Computed values

Crystal & Space group & Functional & Bulk modulus B_0 [GPa] \\
\hline
TaBTe & #166 & rVV10 & 74 \\